OH-terminated amorphous HfO2 (6.7 OH nm⁻²), HfCl4 adsorbed on a full inhibitor layer of aniline (bound by aniline + OH* → C6H6N* + H2O; 4.2 per nm²), less one molecule per cell,, surface cell area 1.19 nm² by transition-state theory on optB88-vdW//r2SCAN+rVV10 (remark: not checked against measurements; it binds more strongly between the inhibitors; one patch of a glass that a learned potential made; rates may be too high at low temperature; with estimated vibrations) => Arrhenius desorption activation energy of the intact molecule at 250 °C 0.82 eV, lg(k_des/s⁻¹), molecular desorption, T = 150 °C 8.4, lg(k_des/s⁻¹), molecular desorption, T = 250 °C 10.3, lg(k_des/s⁻¹), molecular desorption, T = 350 °C 11.5
W (110), bare, MoCl5 adsorbed on a full inhibitor layer of (dimethylamino)dimethyl(3,3,3-trifluoropropyl)silane (bound by SiMe2(C2H4CF3)(NMe2) → SiC6H13NF3* + CH3*; 1.3 per nm²), less one molecule per cell,, surface cell area 1.48 nm² by transition-state theory on rev-vdW-DF2//r2SCAN+rVV10 (remark: not checked against measurements; with estimated vibrations) => Arrhenius desorption activation energy of the intact molecule at 400 °C 5.80 eV, lg(k_des/s⁻¹), molecular desorption, T = 250 °C -37.3, lg(k_des/s⁻¹), molecular desorption, T = 400 °C -24.8, lg(k_des/s⁻¹), molecular desorption, T = 550 °C -16.9
bare TiN(100), (1,3-cyclohexadiene)(p-cymene)ruthenium adsorbed on a full inhibitor layer of bis(dimethylamino)dimethylsilane (bound by SiMe2(NMe2)2 → SiC4H12N* + C2H6N*; 1.1 per nm²), 1.78 nm² cell by transition-state theory on r2SCAN+rVV10 (remark: not checked against measurements; with estimated vibrations) => Arrhenius desorption activation energy of the intact molecule at 250 °C 0.73 eV, log10 of the pre-exponential for desorption of the adsorbed molecule without reaction, in s⁻¹, at 250 °C 18.9, lg(k_des/s⁻¹), molecular desorption, T = 150 °C 10.2, lg(k_des/s⁻¹), molecular desorption, T = 250 °C 11.9, lg(k_des/s⁻¹), molecular desorption, T = 350 °C 13.0
OH-terminated amorphous SiO2 (4.1 OH nm⁻²), Co(CO)3(NO) adsorbed on a full inhibitor layer of (dimethylamino)trimethylsilane (bound by SiMe3(NMe2) + H* → SiC3H9* + C2H7N; 2.8 per nm²), less one molecule per cell,, surface cell area 1.45 nm² by transition-state theory on ωB97M-V//r2SCAN+rVV10 (remark: not checked against measurements; its electronic state is in doubt; one patch of a glass that a learned potential made; the slab has a lower form; with estimated vibrations) => Arrhenius desorption activation energy of the intact molecule at 250 °C 0.51 eV, lg(k_des/s⁻¹), molecular desorption, T = 150 °C 10.7, lg(k_des/s⁻¹), molecular desorption, T = 250 °C 11.9, lg(k_des/s⁻¹), molecular desorption, T = 350 °C 12.6
bare Ru(0001), bis(cyclopentadienyl)nickel adsorbed on a full inhibitor layer of aniline (bound by aniline → C6H6N* + ½ H2; 1.9 per nm²), less one molecule per cell,, 1.57 nm² cell by transition-state theory on rev-vdW-DF2//r2SCAN+rVV10 (remark: not checked against measurements; with estimated vibrations) => Arrhenius desorption activation energy of the intact molecule at 250 °C 3.39 eV, lg(k_des/s⁻¹), molecular desorption, T = 150 °C -20.9, lg(k_des/s⁻¹), molecular desorption, T = 250 °C -13.1, lg(k_des/s⁻¹), molecular desorption, T = 350 °C -7.9